Formula	Space group	Case	Theory	Remark	Highest optical phonon frequency at Γ [1/cm]
S2 Se1 Te1 Zr2	P3m1	+1.5% (0001) biaxial strain, out-of-plane dimension fixed	r2SCAN+D3(BJ)	without LO-TO splitting	309
Cd2 Ir3 Zr2	R-3m	uniaxial [1-100] strain of +2.4%	r2SCAN	without LO-TO splitting	199